First-principles data

We ran transition-state theory on ωB97M-V//r2SCAN+rVV10 on the reaction O-H* + hexyne → O-(hexyne·H)* (hexyne = 3-hexyne) on β-Si3N4(0001) with 6.0 OH/nm² and 6.0 NH/nm² (supercell area 1.50 nm², p_gas = 10 Pa) (remark: r2SCAN+rVV10 missed its lab check on sticking probabilities; the slab has a lower form) and found that its common logarithm of the net per-site reaction rate in s⁻¹ at 150 °C, competition from other reactions ignored is -16.6, its common logarithm of the net per-site reaction rate in s⁻¹ at 250 °C, competition from other reactions ignored is -13.4, its common logarithm of the net per-site reaction rate in s⁻¹ at 350 °C, competition from other reactions ignored is -11.3 and its common logarithm of the net per-site reaction rate in s⁻¹ at 450 °C, competition from other reactions ignored is -9.7. When the reaction cyclo[C(CH2CH3)CH2CH2CHCH]* → EtCpH* + H* on Rh(211) (EtCpH: 1-ethylcyclopentadiene) is calculated with optB88-vdW//rev-vdW-DF2 (remark: the same calculation in rev-vdW-DF2 missed its lab check), the energy barrier for the surface reaction from the adsorbed initial state is 0.26 eV. When a sulfur dopant on an oxygen site paired with an oxygen vacancy defect in quartz (SiO2) in P3221, trigonal (net magnetization 1 μB (q = +1), 0 μB (q = 0), metastable geometry for q = +1) is calculated with HSE06 (remark: one charge is never the lowest (negative U); such barriers missed their lab check, and real ones can be far lower), the classical hole capture barrier at charge 0 from the configuration coordinate diagram is 0.14 eV and the ΔEb for h⁺ capture (Marcus), initial charge state 0 is 0.09 eV. We ran rev-vdW-DF2 with HSE06 band edges on a lanthanum dopant on a boron site in zinc blende BAs (chemical potentials referenced to the elemental phases) (remark: not converged with the cell's size; not checked against measurements) and found that its defect formation energy E^f for a mid-gap Fermi level is 5.06 eV and its most stable charge state with the Fermi level at midgap is 0.00 e. We ran RPBE ΔSCF on r2SCAN+rVV10 geometries on an N atom (bonded to C and N, and to Cu of the surface) of intact adsorbed 1,2,4-triazole on bare Cu(111) surface (areal coverage of 1.14 per square nanometer) (remark: its lab check passed, but had no case like this) and found that its N 1s core-level binding energy relative to EF (calibrated against one experimental peak) is 400.20 eV. We ran rev-vdW-DF2 on a single Se atom adsorbed on the S side of free-standing 2H Janus MoSSe monolayer and found that its stable charge state at midgap Fermi level is 0.00 e. We ran transition-state theory on optB88-vdW//r2SCAN+rVV10 on bis(acetylacetonato)dicarbonylruthenium adsorbed on a full inhibitor layer of (dimethylamino)trimethylsilane (bound by SiMe3(NMe2) → SiC5H14N* + ½ H2; 1.9 per nm²) on pristine Ru(0001) (supercell area 1.57 nm², p_gas = 10 Pa) (remark: not checked against measurements; the inhibitors move aside, over an unknown barrier; with estimated vibrations) and found that its log10 θ_mol,eq (fractional, non-reactive) at 250 °C is -5.0. When [0001](10-10) slip in hexagonal Ga1 N1 in P63mc, hexagonal (d = 1.84 Å between the atomic planes on either side of the cut) is calculated with PBEsol on r2SCAN geometries (remark: not checked against measurements; a relaxation didn't converge; the crystal came apart on this path, so it's no barrier to slip), the γ_usf with in-plane atomic positions held fixed and relaxation along the plane normal is 4166 mJ/m². We ran PBE0-D3(BJ)/SMD//B3LYP-D4 on the aqueous cleavage of the Si-Si bond of SiH(SiH3)(OH)-SiH3 (a cluster model of silicon) by acid hydrolysis with H3O⁺ (3 further explicit waters, etchant at 1 mol/L, associative path) (remark: this method missed its lab check; a structure keeps a stray imaginary mode; probably too high, as the hydronium must stay beside the bond) and found that its Gibbs free energy of the intermediate (adduct) relative to the separated reactants at 25 °C is 48.4 kJ/mol. When P on O's site in monoclinic HfO2 in P21/c (on the O site with 3 Hf neighbours at a mean 2.08 Å, net spin 0 μB at charge +5 and 1 μB at charge +4, in a metastable form at charge +4) is calculated with DD-r2SCAN + one-dimensional multiphonon theory with HSE06 coupling (remark: it has rearranged away from the named sites; one charge is never the lowest (negative U); other routes probably dominate; such values missed their lab check badly, and real capture can be far faster), the direct multiphonon-emission cross section for conduction-band electron capture at 300 K, q = +5 is 2.4e-21 cm². When interstitial magnesium in 2H-WS2 in P63/mmc, hexagonal is calculated with r2SCAN+rVV10, the magnesium Bader net charge at a total defect charge of +2 is 1.70 e, the magnesium Bader net charge at a total defect charge of +1 is 1.66 e and the magnesium Bader net charge at a total defect charge of 0 is 1.63 e. When intact adsorbed pyridine on clean GaAs(110) (areal coverage of 0.74 per square nanometer) is calculated with r2SCAN on r2SCAN+rVV10 geometries, the ΔE_vac (adsorbate-covered minus adsorbate-free surface) is -1.05 eV. We ran HSE06 on r2SCAN geometries on an O atom (bonded to 1 In and 3 Zn; 2.98 Å from the defect) at an O vacancy (charge +2; the missing O was bonded to 4 Zn; nearest metals Zn at 2.0 Å, Zn at 2.1 Å, Zn at 2.2 Å, Zn at 2.8 Å and Zn at 3.3 Å) in a-InGaZnO (In:Ga:Zn = 1:1:4) (remark: such values missed their lab check; a learned potential made the glass) and found that its nuclear quadrupole coupling constant C_Q of ¹⁷O is 2.83 MHz. We ran r2SCAN+rVV10 on Sc-doped layered hexagonal AlN (45.8% of cation sites, layers held flat) (stress-free, Al26Sc22N48 SQS supercell, one configuration) and found that its effective coordination number around Al is 4.5, its average first-shell bond length of Al is 1.986 angstrom, its effective coordination number around Sc is 4.8, its average first-shell bond length of Sc is 2.120 angstrom, its effective coordination number around N is 4.6 and its average first-shell bond length of N is 2.040 angstrom. We ran r2SCAN+rVV10//rev-vdW-DF2 on the reaction Cu(acac)2* → Cu(acac)* + acac* on Al-terminated θ-CuAl2(001) precovered with 5.5 C2H5 per nm² (1.83 nm² cell, acac: acetylacetonate) (remark: the same calculation in rev-vdW-DF2 missed its lab check on clean surfaces' barriers; the surface itself rearranges; the layer rearranges into a higher form than its reference, and a lower one may exist; getting through the layer probably has a higher barrier; it binds differently on the clean surface; the clean surface's value is doubtful) and found that its transition-state destabilization relative to the clean surface, both energies referenced to the gas (positive = less stable) is 3.48 eV. When a vacancy of Al in α-Al2O3 in R-3c (charge -1, spin 1, about C1 symmetry, nucleus: Al with 6 O at 1.82 to 1.97 Å, 1.93 Å from the atom with the most spin) is calculated with DD-PBE0 on HSE06 geometries, the ²⁷Al quadrupolar coupling constant is 3.10 MHz and the net unpaired spin inside the atomic Voronoi polyhedron is -0.007 electrons. When the Mn–Hf pair (neutral atoms, isolated) (lowest-energy electronic solution found, classical scattering integral over the repulsive part of the pair potential, energy as ECM) is calculated with scalar-relativistic LDA (remark: not checked against measurements), the cross section for momentum transfer at an energy of 100 eV is 3.73 Å², the cross section for momentum transfer at an energy of 300 eV is 2.51 Å², the cross section for momentum transfer at an energy of 1000 eV is 1.49 Å² and the cross section for momentum transfer at an energy of 3000 eV is 0.821 Å². We ran LAK on r2SCAN geometries on a Ga atom (bonded to 4 O at 1.83 to 1.86 Å) (the 3rd highest in coupling of 3 such) in amorphous In-Ga oxide (In:Ga = 1:5) (defect-free, quenched sample 2) (remark: such values missed their lab check; a learned potential made the glass) and found that its ⁷¹Ga quadrupole coupling C_Q (eQV_zz/h) is -18.1 MHz. When the He–Ta pair (neutral atoms, isolated) (positive sign corresponds to δ+ on Ta, lowest electronic state obtained) is calculated with scalar-relativistic r2SCAN, the dipole moment function μ(R) at R = 0.35 Å is 0.30 D, the dipole moment function μ(R) at R = 0.4 Å is 0.27 D, the dipole moment function μ(R) at R = 0.45 Å is 0.77 D, the dipole moment function μ(R) at R = 0.5 Å is 0.93 D, the dipole moment function μ(R) at R = 0.6 Å is 1.25 D and the dipole moment function μ(R) at R = 0.7 Å is 1.47 D. We ran PW6B95-D3(BJ)//ωB97X-D3(BJ) on the protonolysis reaction SiH2Cl2(g) + HN(CH3)2(g) → SiHCl2N(CH3)2(g) + H2(g) (remark: the same calculation in ωB97M-V missed its lab check on activation energies) and found that its activation enthalpy ΔH‡ at 298 K for the singlet pathway from isolated reactants is 112.8 kJ/mol. When SrAlSi in P-6m2 is calculated with RPBE + Boltzmann transport with electron-phonon scattering (remark: the same calculation in r2SCAN missed its lab check), the ρph along the a axis at 295 K is 46.8 μΩ cm, the phonon-limited electrical resistivity along c at 295 K is 123 μΩ cm, the phonon-limited ρ (295 K, from direction-averaged σ) is 58.9 μΩ cm and the carrier mean free path of the electrons at 295 K, as the ρλ product over the electron-phonon resistivity is 3.14 nm. We ran LAK on r2SCAN+rVV10 geometries on 2H-MoSe2 (space group P63/mmc) with P replacing 1.56% of the Se atoms (5.0×10²⁰ cm⁻³) (bulk layered material, ordered neutral dopants, lattice constants fixed at pristine r2SCAN+rVV10 values, SOC neglected) (remark: not checked against measurements) and found that its total spin moment per impurity is 0.11 μB, its spin magnetic moment at the P site is 0.01 μB and its moment carried by the atoms neighbouring phosphorus is 0.04 μB. We ran vdW-DF2 on MoO2Cl2 on the bare nickel (111) surface (coverage 1.20 per nm², reacted: split into MoO2Cl (on Ni) and Cl (on Ni), 1 Mo-Cl bond opened) (remark: the same calculation in r2SCAN+rVV10 missed its lab check; other products may be lower) and found that its reactive adsorption energy from the gas (negative if exothermic) is -1.60 eV. We ran HSE06 ΔSCF on r2SCAN geometries on low-density a-InGaZnO4 (ρ = 5.53 g/cm³) (pristine structure) (remark: such values missed their lab check; a learned potential made the glass) and found that its change in the mean binding-energy difference O 1s less Ga 2p (relative to crystalline β-Ga2O3, mean over 8 quenched samples) is -0.27 eV, its change in the mean binding-energy difference O 1s less Ga 2p (relative to crystalline β-Ga2O3, lowest of 8 quenched samples) is -0.38 eV, its change in the mean binding-energy difference O 1s less Ga 2p (relative to crystalline β-Ga2O3, highest of 8 quenched samples) is -0.19 eV, its 1σ variation of the shift in mean ΔBE(O 1s − Ga 2p) across 8 quenched models is 0.07 eV, its change in the mean binding-energy difference O 1s less In 3d (relative to crystalline In2O3, mean over 8 quenched samples) is 0.15 eV and its change in the mean binding-energy difference O 1s less In 3d (relative to crystalline In2O3, lowest of 8 quenched samples) is -0.03 eV. We ran RPBE//rev-vdW-DF2 on the reaction Ta(CH3)3Cl2* + H* → Ta(CH3)2Cl2* + CH4* on Al-terminated Al3Ta(110) (remark: this method puts whole depositions too far uphill; an adsorbed state has a lower form, perhaps behind a barrier) and found that its ΔE_rxn (species adsorbed separately) is -1.84 eV. When the gas-phase dissociative ionization e⁻ + AsI2 → AsI⁺ + I + 2 e⁻ is calculated with B2GP-PLYP-D3(BJ)//ωB97X-D3(BJ) (remark: not checked against measurements), the 0 K thermochemical threshold energy is 10.34 eV. When the etch step (*Si)2(*SiH)GeH + HF(g) → (*Si)2GeHF + *SiH2 (HF breaking the Ge-Si dimer bond) on Si0.5Ge0.5(100)-(2×1), with one H on each dimer atom (at a site where one Ge atom starts bonded to H at 1.54, Si at 2.40, Si at 2.41, Si at 2.44 Å, 1.22 nm² cell) is calculated with transition-state theory on HSE06-D3(BJ)//r2SCAN+rVV10 (remark: r2SCAN+rVV10 missed its lab check on barriers; one random arrangement of the alloy), the log10 of the reaction rate per free site (s⁻¹) from the gas at 1 Torr and 25 °C is -20.9, the log10 of the reaction rate per free site (s⁻¹) from the gas at 1 Torr and 250 °C is -10.4, the log10 of the reaction rate per free site (s⁻¹) from the gas at 1 Torr and 600 °C is -4.8 and the log10 of the rate coefficient in s⁻¹ for crossing the activation barrier from the adsorbed state, 25 °C is -13.9. When a C atom (in C5H6F3O2; bonded to H, O and 2 C) of reacted trifluoroacetylacetone (enol) (turned into C5H6F3O2 (with H from the slab, on Si)) on Si(100)-(2×1), with one H on each dimer atom (coverage 0.85 per nm²) is calculated with HSE06 ΔSCF on r2SCAN+rVV10 geometries (remark: not checked against measurements; other products may be lower), the core-level C 1s binding-energy shift (relative to C bonded to O and 2 C in gaseous Htfac, 1.24, 1.41 and 1.54 Å from its heavy neighbours) is -2.05 eV. We ran rev-vdW-DF2 on C in place of one Co atom 0.1 Å below the Co/Si-terminated CoSi(100) surface (C relaxes off the site) and found that its height of C relative to the top atomic plane of the clean surface is -0.07 angstrom, its C displacement from the ideal lattice site is 2.03 angstrom, its C–Si NN distance is 1.77 angstrom, its C–Co NN distance is 1.94 angstrom, its atoms-in-molecules (AIM) charge of carbon is -1.83 e and its largest shift in a host atom's position is 0.67 angstrom. We ran HSE06 (relaxed in HSE06) on amorphous indium gallium zinc oxide (In:Ga:Zn = 2:1:2 in atomic ratio) with interstitial hydrogen (remark: a learned potential made the glass; not checked against measurements; leaves out levels buried in the valence band; some of its traps are shallow in r2SCAN, and may ionise in a larger cell) and found that its standard deviation over sites of the filled Kohn-Sham defect level (charge -1, as a hydroxyl beside two trapped electrons) is 0.32 eV. We ran r2SCAN+rVV10 on polar orthorhombic (Pca21) HfO2 with Ce on 12.5% of the cation sites ((001) film at 0% biaxial strain, one quasi-random Hf28Ce4O64 cell, single domain, axis 1 the long one and 3 along the polarization as counted from fluorite) (remark: not checked against measurements) and found that its C11 is 375 GPa, its C22 is 397 GPa, its C33 is 389 GPa, its C23 is 139 GPa, its C13 is 122 GPa and its C12 is 152 GPa. When the reaction [C4H12NSi]* + Ru(tmm)(CO)3 → [C4H12NSi]Ru(tmm)(CO)2* + CO (Ru(tmm)(CO)3 = tricarbonyl(trimethylenemethane)ruthenium) at a full inhibitor layer of bis(dimethylamino)dimethylsilane (bound by SiMe2(NMe2)2 + H* → SiC4H12N* + C2H7N; 3.1 per nm²) on amorphous Ta2O5 with 4.7 OH per nm² (1.27 nm² cell) is calculated with HSE06-D3(BJ)//r2SCAN+rVV10 (remark: not checked against measurements; an unconfirmed saddle; one patch of a glass that a learned potential made; the slab has a lower form), the transition-state energy relative to the separated reactants is 1.49 eV and the transition-state energy relative to the adsorbed state is 1.93 eV.